Computed values

[r²SCAN+rVV10] orthorhombic Mn1 Te2 Tl2 in Ibam, No. 72: electron m* (∥ a) = 0.43 mₑ, effective electron mass in the c direction = 0.97 mₑ, electron effective mass along b = 1.2 mₑ
[r²SCAN] monoclinic Mo15 N16 in Cm, No. 8: molybdenum 4d occupation number per atom = 4.4, occupied Mo 4d band centre relative to E_F = -3.90 eV, nitrogen 2p occupation number per atom = 4.0, occupied N 2p band centre relative to E_F = -5.46 eV
[r²SCAN] orthorhombic Ga4 Hf1 Ni1 in Cmcm, No. 63: density of states at the Fermi energy including spin-orbit interaction = 0.32 per eV per atom
[r²SCAN] BaZn13 in Fm-3c: DOS at E_F = 0.15 per eV per atom
[r²SCAN] rhombohedral Ba1 Cs2 O12 Os3 in R3̄m, No. 166: cesium 5p occupation number per atom = 5.9, occupied Cs 5p band centre relative to E_F = -7.64 eV, barium 5p occupation number per atom = 5.9, occupied Ba 5p band centre relative to E_F = -12.68 eV, osmium 5d occupation number per atom = 4.9, occupied Os 5d band centre relative to E_F = -6.26 eV
[r²SCAN] hexagonal Cu2 Sc1 Zn1 in P6₃/mmc, No. 194: scandium 3d occupation number per atom = 2.0, occupied Sc 3d band centre relative to E_F = -2.06 eV, copper 3d occupation number per atom = 9.7, occupied Cu 3d band centre relative to E_F = -3.35 eV, zinc 3d occupation number per atom = 10, occupied Zn 3d band centre relative to E_F = -7.32 eV
[HSE] CdMnCl6 in R-3m: calculated direct band gap = 2.21 eV
[r²SCAN] tetragonal trivanadium silicide in I4̄2m, No. 121: vanadium 3d occupation number per atom = 4.0, occupied V 3d band centre relative to E_F = -1.59 eV, silicon 3p occupation number per atom = 3.2, occupied Si 3p band centre relative to E_F = -3.44 eV
[r²SCAN+U+rVV10] K4CrCl6 in P4/mnc: volume per atom = 26.5 Å3/atom
[r²SCAN] orthorhombic Ce2 O6 Th1 in Immm, No. 71: thorium 5f occupation number per atom = 0.6, occupied Th 5f band center relative to the valence band maximum = -1.25 eV, oxygen 2p occupation number per atom = 4.6, occupied O 2p band center relative to the valence band maximum = -1.61 eV
[r²SCAN+rVV10] C22H22O4 in P-1: linear pressure coefficient of E_g = -86.8 meV/GPa, calculated slope of E_g versus the natural logarithm of volume = 1.07 eV, calculated dE_g^dir/d ln V = 0.54 eV, bulk modulus −V(∂P/∂V) = 12.3 GPa
[r²SCAN+rVV10] SnSb11 in P3m1: average net Bader charge per Sn atom = 0.26 e, average net Bader charge per Sb atom = -0.02 e
[r²SCAN shifted to the HSE06 gap] scheelite-type yttrium arsenate in I4₁/a, No. 88: n_o(589 nm) = 1.90, index of refraction along c at a wavelength of 589 nm = 1.87
[r²SCAN] orthorhombic Al1 Si3 Y2 in Fmmm, No. 69: Y 4d contribution to N(E_F) in states per eV per Y atom = 0.58, Al 3p contribution to N(E_F) in states per eV per Al atom = 0.27, Si 3p contribution to N(E_F) in states per eV per Si atom = 0.30
[r²SCAN+U] cubic Co1 Mo1 O6 Sr2 in Fm3̄m, No. 225: calculated density = 5.70 g/cm3
[r²SCAN] LiZrSe2 in P-3m1: DOS at E_F = 0.40 per eV per atom
[r²SCAN] trigonal Cu3 La1 S3 in P3̄1m, No. 162: r²SCAN energy gap without spin-orbit interaction = 1.43 eV
[r²SCAN shifted to the HSE06 gap] tetragonal Li3 S4 U1 in I4/mmm, No. 139: long-wavelength refractive index = 2.50, high-frequency dielectric constant ε_∞ = 6.26, n(589 nm) = 2.76, birefringence in the long-wavelength limit = 0.144, birefringence at a wavelength of 589 nm = 0.149, absorption threshold for vertical transitions at α = 1 μm⁻¹ = 2.49 eV
[r²SCAN+rVV10] NaInBr3 in R3: n-type DOS effective mass = 3.2 mₑ, CB effective density of states at 300 K = 1.4e+20 per cm³, CB1–CB2 separation = 1.97 eV, effective hole mass = 2.6 mₑ, hole DOS effective mass = 7.5 mₑ, valence band effective density of states N_v at 300 K = 5.1e+20 per cm³
[r²SCAN+rVV10] CmAs in Fm-3m: absorptive part of the interband relative permittivity at 3 eV = 9.7, absorptive part of the interband relative permittivity at 5 eV = 8.9
[r²SCAN] rhombohedral Ag3 Au2 Mg1 in R32, No. 155: absorptive part of the interband relative permittivity at 0.5 eV = 76, absorptive part of the interband relative permittivity at 0.75 eV = 45, absorptive part of the interband relative permittivity at 1 eV = 43, absorptive part of the interband relative permittivity at 1.25 eV = 20, absorptive part of the interband relative permittivity at 1.5 eV = 13, absorptive part of the interband relative permittivity at 2 eV = 6.2
[r²SCAN] hexagonal La2 Ni12 P7 in P6̄, No. 174: R at λ = 450 nm = 41 %, R at λ = 550 nm = 44 %, R at λ = 633 nm = 49 %, R at λ = 650 nm = 51 %
[r²SCAN+SOC] monoclinic As1 Ru1 Te1 in P2₁, No. 4: valence-band spin-splitting energy = 0.00 meV, coefficient α of the SOC-induced valence-band spin splitting = 0.09 eV Å, magnitude of the conduction-band spin splitting = 0.00 meV
[r²SCAN] MnNi4Ga3 in R-3m: CIELAB lightness = 73, a* coordinate in CIELAB color space = 1, CIE 1976 b* coordinate = 1, chroma C* = 2
[r²SCAN] orthorhombic Al4 Cu1 Ru3 in Pmmm, No. 47: CIELAB lightness = 76, a* coordinate in CIELAB color space = -4, CIE 1976 b* coordinate = 8, chroma C* = 9
[r²SCAN] monoclinic magnesium thiogallate in C2/c, No. 15: calculated energy band gap = 2.65 eV
[r²SCAN+rVV10] monoclinic C₆H₆Au₂N₄Sn in C2/c, No. 15: stiffness matrix element C11 = 50.7 GPa, stiffness matrix element C12 = 13.0 GPa, stiffness matrix element C13 = 35.7 GPa, stiffness matrix element C22 = 15.3 GPa, stiffness matrix element C23 = 7.3 GPa, stiffness matrix element C33 = 51.5 GPa
[r²SCAN shifted to the HSE06 gap] orthorhombic Ag2 Gd1 Se4 Tb1 in Cmm2, No. 35: long-wavelength refractive index = 2.75, high-frequency dielectric constant ε_∞ = 7.57, n(589 nm) = 3.09, birefringence in the long-wavelength limit = 0.085, birefringence at a wavelength of 589 nm = 0.055, absorption threshold for vertical transitions at α = 1 μm⁻¹ = 2.31 eV
[r²SCAN] V4W in R-3m: volume per atom = 13.8 Å3/atom
[r²SCAN] monoclinic F7 K3 N2 O6 Sb2 in C2/m, No. 12: magnitude of C_Q(N) = 0.110 MHz, highest nuclear quadrupole resonance frequency of nitrogen = 0.100 MHz
[r²SCAN] ScCrPoO6 in P-31c: scandium 3d occupation number per atom = 1.1, occupied Sc 3d band center relative to the valence band maximum = -3.87 eV, chromium 3d occupation number per atom = 4.0, occupied Cr 3d band center relative to the valence band maximum = -2.65 eV, polonium 6p occupation number per atom = 1.4, occupied Po 6p band center relative to the valence band maximum = -5.91 eV
[r²SCAN] orthorhombic Ga3 La2 Ni1 in Fmmm, No. 69: real part of the dielectric constant at a wavelength of 633 nm = 0.23, imaginary part of the relative permittivity at 633 nm = 12